- BaPr2ZnO5 [#140]: DFT (r2SCAN) volume 15.0 Å³ per atom